DFT results

1. Ni₂NdGe₂ in I4/mmm, no. 139: r2SCAN imaginary part of the interband dielectric function at 3 eV 9.5, imaginary part of the interband dielectric function at 5 eV 10